Simulation summary

Compound & Symmetry & Theory & Remark & Formation enthalpy [eV per atom] & experiment \\
\hline
cuprous aluminum chloride & I-4, No. 82 & rVV10 & doubtful: it relaxed to a cell whose proportions differ from the given one's by over 8% & -1.36 & - \\
Au$_{2}$AgZn$_{4}$ & R-3m, No. 166 & r2SCAN+SOC & - & -0.18 & - \\
WNbS$_{2}$Se$_{2}$ & P3m1, No. 156 & r2SCAN+D3(BJ) & - & -0.95 & - \\
Ca6STeSe4 & C2/m & AM05 & doubtful: it includes the strain energy of another functional's geometry & -1.93 & - \\
Li$_{2}$GeSeTe & P2$_{1}$/m, No. 11 & r²SCAN & - & -0.80 & - \\
ordered GaSb$_{0.5}$As$_{0.5}$ & Cm, No. 8 & GGA-PBEsol & - & -0.11 & - \\
Y$_{2}$Cu$_{2}$Ga & Cmmm, No. 65 & GGA-PBEsol & - & -0.41 & - \\
calcium nitride chloride & R-3m, No. 166 & PET-OMat-S+D3(BJ) (machine-learned potential) & - & -1.83 & - \\
ordered Sc$_{2}$TiMg$_{0.5}$Zn$_{0.5}$N & I4/mmm, No. 139 & r2SCAN+rVV10 & - & -0.97 & - \\
Hf4AuN2S & P-6m2 & PET-OMat-S (machine-learned potential) & - & -1.36 & - \\
LaScTa2O8 & C2 & LDA & doubtful: it includes the strain energy of another functional's geometry & -3.53 & - \\
monoclinic germanium arsenide & - & r2SCAN+D3(BJ) & - & -0.05 & - \\
Nb$_{3}$Ta$_{2}$Mo$_{2}$ & R-3m, No. 166 & HSE06 & - & -0.12 & - \\
NbZr2TiN4 & Pmm2 & rev-vdW-DF2 & - & -1.72 & - \\
Lu$_{2}$CoNi$_{3}$ & R-3m, No. 166 & LDA & doubtful: it includes the strain energy of another functional's geometry & -0.43 & - \\
indium(III) arsenate & I-4, No. 82 & SevenNet-0 (machine-learned potential) & - & -1.35 & InAsO4 (phase not stated): formation enthalpy -233.8 kcal/mol (298 K) \\